When one F atom on free-standing graphene with a four-atom hole (one C and its three neighbours) whose 6 rim atoms each carry one H (at the transition state for passing through) is calculated with r2SCAN+rVV10, the max. harmonic vib. freq. of the guest (frozen host) is 325 cm-1 and the 2nd highest harmonic wavenumber of the guest with the sheet frozen is 248 cm-1.
When a neutral Pb atom on Si's site in H-terminated Si(001)-(2×1) under −1.5% biaxial strain (A = 2.29 nm² per surface cell) is calculated with ωB97M-V//r2SCAN+rVV10 (remark: r2SCAN+rVV10 missed its lab check), the segregation energy from the ninth to the sixth atomic layer, negative if favourable is -0.02 eV.
We ran LAK on r2SCAN geometries on a Zn atom (bonded to 4 O at 1.93 to 2.06 Å) in a-In–Ga–Zn–O with cation ratio In:Ga:Zn = 3:2:1 (quenched, defect-free, sample ID 4) (remark: such values missed their lab check; a learned potential made the glass) and found that its ⁶⁷Zn C_Q is 22.0 MHz.
When a free-standing (111) nanofilm (thickness 3.04 nm) of NZr (Fm-3m) (23-layer slab, Zr-terminated on both sides) is calculated with r2SCAN (remark: magnetic here, unlike the bulk, perhaps spuriously; functionals differ widely on its moments), the largest atomic moment, m_max is 0.31 μB, the algebraically smallest magnetic moment on any atom (largest moment defined as positive) is -0.31 μB and the summed site magnetic moments Σm_i per 23-atom cell is 0.00 μB.
We ran ωB97M-V//ωB97X-D3(BJ) on the gas-phase dissociation PtCl2(cod)⁻ → PtCl(cod)⁻ (rearranged) + Cl (cod: 1,5-cyclooctadiene) (remark: not checked against measurements) and found that its 0 K dissociation energy is 3.08 eV.
We ran r2SCAN + T-matrix on Mg on Sn's site in rutile SnO2 (P42/mnm) (charge -1, 1 unpaired electron) (remark: not checked against measurements; the defect's scattering is probably a little low; a charged defect's resonance can depend on the cell's size; leaves out scattering by the defect's spin or reorientation; the change in the bonds probably reaches beyond the atoms calculated; sensitive to a small gap between the defect's levels) and found that its first (lowest) phonon-scattering resonance frequency, from phase shifts, whether sharp or broad is 2.9 THz.
We ran r2SCAN on a substitutional Ti impurity at the Si site (Ti(Si)) in Ni₃Si (Pm-3m) (rich limits from the elemental reference phases or the onset of spontaneous vacancy formation, neglecting secondary compound phases) (remark: not checked against measurements) and found that its defect formation energy of dissolved Ti, Ni-rich chemical potentials, bulk Ti reference is -1.60 eV and its defect formation energy of dissolved Ti, Si-rich chemical potentials, bulk Ti reference is 0.14 eV.
When hydrogen transfer from cyclo[CH₂CH₂CH₂CHCH]* to the Al-terminated D0_23-ZrAl₃(110) surface, giving cyclo[CH₂CH₂CHCHCH]* + H* is calculated with RPBE//rev-vdW-DF2, the energy barrier for the surface reaction from the adsorbed initial state is 1.24 eV and the ETS relative to the gas-phase reactant is 1.05 eV.
We ran r2SCAN+rVV10 on Al-Ta co-doped m-ZrO₂ (P21/c), 6.25 cat% Al and 6.25 cat% Ta (-2% biaxial strain relative to the polar phase's (001) plane, lowest-energy orientation for this phase, one Zr₂₈Al₂Ta₂O₆₄ SQS cell) and found that its mean atomic charge of Zr from Bader analysis is 2.67 e.
When a C atom (in C2H5Zn; bonded to 3 H and C) of the adsorbed product of the step ZnEt2 → ZnEt* + Et* on bare, unpassivated (110) InAs (adsorption density 0.64 nm⁻²) is calculated with r2SCAN ΔSCF on r2SCAN+rVV10 geometries (remark: its lab check passed, but had no case like this; the product may have lower forms), the C 1s BE (vs. E_vac of the adsorbate-free surface, one-point calibration to experiment) is 289.59 eV.
We ran r2SCAN on HSE06 geometries on a substitutional Pt impurity at the Zr site (Pt(Zr)) in baddeleyite (O₂Zr) (charge +2, spin 1, about C1 symmetry, nucleus: Zr with 7 O at 2.05 to 2.28 Å, 3.72 Å from the atom with the most spin) (remark: hardly checked against measurements for such a metal; a lower, rearranged state exists; the isotropic part is numerically unsure by about 3 MHz; the isotropic part lacks core polarization; in a test radical the isotropic part was over 25% off the all-electron value) and found that its isotropic ⁹¹Zr HFCC is -6.11 MHz.
When V_Ga near the SiO₂/GaN(1-100) interface (depth 4.3 Å in GaN from interface 2, 4 N nearest neighbours) is calculated with HSE06 (remark: one site in one model; the defect moves or rebonds away from this site), the net magnetic moment (spin only) in charge state +2 is 1 μB, the shortest N···N separation across the vacancy, charge state +2 is 1.12 Å and the Hirshfeld spin population of the most spin-polarized atom, Ga, charge state +2 is 0.22 μB.
When Bi migration by the vacancy mechanism in Al (Fm-3m) (on Al's site, paired with a vacancy of Al) is calculated with r2SCAN (remark: this method missed its lab check on differences between solutes), the intrinsic diffusion activation energy (equilibrium vacancies) is 1.03 eV and the Ea for diffusion at constant cv is 0.30 eV.
When the gas-phase ReF₆···AlI₃ adduct formed prior to ligand exchange to ReF₅I and AlFI₂ (calculated as a doublet) is calculated with ωB97X-D3(BJ), the d(Al–F) for the bond formed by the reaction is 1.97 Å and the MBO of the Al–F bond that forms in the reaction is 0.36.
When the reaction Si-O + H2S → Si-SH + H-O of one molecule with one Si-O bond in porous organosilicate glass (SiCOH) with two methyl groups to three Si (modelled as Si27C18O45H54) (at one 1.63 Å bond picked as typical, with the attacked Si bonded to 3 O and 1 C, and the leaving O to 2 Si at an angle of 143° to the bond) is calculated with PBE0-D3(BJ) on r2SCAN+rVV10 geometries (remark: barely checked against measurements; the glass is a bond-switching model; probably about 0.2 eV too low, to judge by coupled cluster on molecules), the reaction barrier measured from the free molecule and the empty glass is 1.95 eV and the barrier height from the molecule's lowest-energy configuration adjacent to the bond is 2.33 eV.
We ran B3LYP-D4/C-PCM on the first transition state in the aqueous oxidation of the Si-C bond of SiF3-CH2SiH3 (a cluster model of SiC or SiCO) by peracetic acid (3 further explicit waters, etchant at 1 mol/L, multistep oxidation; at this point: 2 Si-O bonds form and H transfer) and found that its Si–C(leaving group) distance is 1.876 Å and its unsigned wavenumber of the imaginary mode is 51 cm-1.
We ran r2SCAN+rVV10 on Hf₀.₅Zr₀.₅O₂:(Si,Ce) in the polar Pca2₁ phase, on 3.12% and 3.12% of cation sites respectively (relaxed lattice parameters and positions (zero stress), one Hf₁₅Zr₁₅SiCeO₆₄ SQS, no configurational averaging) and found that its calculated density is 8.103 g/cm3 and its effective frequency of the polar phonons is 305 cm-1.
We ran HSE06-D3(BJ)//r2SCAN+rVV10 on the reaction In(CH3)3(g) → In(CH3)2* + CH3* (dissociative adsorption; In(CH3)2 goes to the P atom and CH3 to the Ga atom) at the two atoms of one dimer (bare Ga and bare P) on mixed-dimer (2×4) reconstruction of clean GaP(001) (A = 2.36 nm² per surface cell) (remark: not checked against measurements) and found that its E_ads before reaction (negative = bound) is -1.08 eV.
We ran harmonic transition-state theory on rev-vdW-DF2 on bond scission in SiI₃OCH(CH₃)₂* giving CH₃CH(CH₃)O* and SiI₃* on C49-TiSi₂(021) terminated by Si atoms (lattice constants a < c < b) (remark: this method missed its lab check on barriers; the surface itself rearranges; an adsorbate has partly split; only an estimate, as no saddle converged; further bonds break past the saddle) and found that its base-10 logarithm of the per-site reverse rate constant in s⁻¹ at 300 °C and unit coverages is -2.1.
When gaseous Nb(vinyl)Cl4 (name: tetrachloro(vinyl)niobium) is calculated with binary-encounter-Bethe (BEB) theory on G0W0 levels//ωB97X-D3(BJ) (remark: not checked against measurements), the ⟨σ_ion v⟩ for Maxwellian electrons at kT_e = 2 eV is 4.7e-16 m³/s, the ⟨σ_ion v⟩ for Maxwellian electrons at kT_e = 3 eV is 4.5e-15 m³/s, the ⟨σ_ion v⟩ for Maxwellian electrons at kT_e = 5 eV is 3.2e-14 m³/s and the ⟨σ_ion v⟩ for Maxwellian electrons at kT_e = 10 eV is 1.7e-13 m³/s.
We ran DD-PBE0 on HSE06 geometries on Na on C's site in C (Fd-3m) (charge 0, spin 3/2, about Td symmetry, nucleus: C with 4 C at 1.52 to 1.55 Å, 2.28 Å from the atom with the most spin, mean of 12 alike) and found that its ¹³C isotropic hyperfine parameter a_iso is 11.8 MHz, its dipolar ¹³C hyperfine coupling constant T (A∥ = a_iso + 2T) is 1.60 MHz and its Voronoi atomic spin population ρ is 0.037 electrons.
When the band of the symmetric N-C stretch of CH3 bonded to N (3 modes per cell) at the reacting site after the step O-SiMe3* + Sn(NMe2)4 → O-Sn(NMe2)3* + SiMe3(NMe2) (earlier: SiMe3(NMe2) binds at O-H and loses NMe2 as HNMe2) on α-cristobalite SiO₂(101) surface with 4.9 single silanol groups per nm² (in-plane cell area of 1.6 nm²) is calculated with r2SCAN+rVV10 (remark: such values missed their lab check in r2SCAN+rVV10; the product may have lower forms), the lowest harmonic frequency in the band is 922 cm-1, the harmonic wave number of the uppermost mode in the band is 954 cm-1, the harmonic frequency ω seen with the IR field perpendicular to the surface plane is 933 cm-1 and the harmonic wavenumber for an electric field parallel to the surface is 941 cm-1.
We ran r2SCAN on the recoil ejection of SiBr from the surface of initially bare Si(100), with buckled dimers (p(2×2)), then modified (added Br: 6.8 per nm²) (kick along the outward normal to the group SiBr as a whole, which has 3 Si-Si bonds to the surface and whose Si lies 2.10 Å below the highest atom, 1.18 nm² cell at 0 K) and found that its average Si-Si bond length to the surface before the kick is 2.37 Å, its d_Si–Br (intragroup, before kick) is 2.22 Å and its net charge of the group from Bader analysis before the impulse is -0.06 e.
When W in place of one Ni atom 1.4 Å below the Al-terminated NiAl(100) surface is calculated with r2SCAN+rVV10 on rescaled rev-vdW-DF2 geometries (remark: the same calculation in rev-vdW-DF2 missed its lab check on pure metals; the clean slab may be magnetic), the W-for-Ni substitutional energy E_subst (reference states: pure solid W, pure ferromagnetic solid Ni) is 1.92 eV.
When one calcium atom on an unsupported 1T-PtSe₂ monolayer with two selenium vacancies, one on each side, at the closest possible distance (landing site, 46 atoms in the sheet supercell) is calculated with HSE06+rVV10 on r2SCAN+rVV10 geometries, the E_HOMO vs. vacuum level on the side with the atom is -5.20 eV and the LUMO level, with the atom-side vacuum level as zero is -4.27 eV.
When the reaction C2* → 2 C* on Ru/Si-terminated CsCl-type RuSi(110) precovered with 12.3 Si per nm² (0.97 nm² cell) is calculated with optB88-vdW//rev-vdW-DF2 (remark: the same calculation in rev-vdW-DF2 missed its lab check on clean surfaces' barriers; the surface itself rearranges; the saddle has no imaginary mode on a rigid slab), the energy barrier for the surface reaction from the adsorbed initial state is 1.29 eV.
When the reaction O(surface) + Br2(g) → 2 Br(surface) + 1/2 O2(g) on initially bare C-type (bixbyite) Y₂O₃(111) after 2-for-1 substitution of Br for O at 6.2 O sites per square nanometer (surface area of 1.94 nm² per cell) is calculated with HSE06//r2SCAN+rVV10 (remark: not checked against measurements; a rebuilt layer, which a real surface needn't reach), the mean reaction energy between zero coverage and this coverage is -0.25 eV.
When a (110) superlattice of perovskite SrTiO3 and SrZrO3 (1 and 3 cation planes in turn, stress-free, space group P21, pseudocubic axes a ≤ b) is calculated with PBEsol on r2SCAN+rVV10 geometries (remark: not checked against measurements), the average strontium Born charge along a is 2.51 e, the average Born dynamical charge of Sr along b is 2.51 e, the mean Sr Born charge Z* parallel to the c axis is 2.49 e, the average titanium Born charge along a is 6.00 e, the average Born dynamical charge of Ti along b is 5.98 e and the mean Ti Born charge Z* parallel to the c axis is 5.10 e.
We ran HSE06 on interstitial Ru (Ruᵢ) in MgSe₈Zn₇ (F-43m) (alloy with ordered site occupancies) and found that its shortest Ru–Se bond length, q = +2 is 2.66 Å, its shortest Ru–Zn bond length, q = +1 is 2.64 Å and its shortest Ru–Zn bond length, q = 0 is 2.57 Å.
We ran PBEsol on HSE06 geometries on a substitutional Li impurity at the Ga site complexed with a substitutional Zn impurity at the Ga site (Li(Ga)–Zn(Ga)) in β-Ga₂O₃ (C2/m) (charge 0, spin 1/2, on the Ga site with 4 O at a mean 1.84 Å and the Ga site with 4 O at a mean 1.84 Å, about C1 symmetry, nucleus: Ga with 6 O at 1.96 to 2.09 Å, 3.28 Å from the atom with the most spin) (remark: the sign means little, as η is near 1) and found that its ⁶⁹Ga quadrupole coupling constant is -12.8 MHz.
We ran RPBE//r2SCAN+rVV10 on initially bare Ge(100), with buckled dimers (p(2×2)), after adsorbing 9.4 N per nm² (1.28 nm² cell) (remark: a rebuilt layer, which a real surface needn't reach; r2SCAN+rVV10 missed its lab check on level shifts) and found that its modification-induced vacuum level shift, measured against the potential deep inside the slab is -0.08 eV.
We ran optB88-vdW//rev-vdW-DF2 on HCOOH* dissociation to HCOO* and H* on the Rh(111) surface at a Cp precoverage of 1.3 nm⁻² (in-plane cell area 1.57 nm²) (remark: the same calculation in rev-vdW-DF2 missed its lab check on clean surfaces' barriers) and found that its energy barrier for the surface reaction from the adsorbed initial state is 0.25 eV and its Ea,rev (from separately adsorbed products) is 1.04 eV.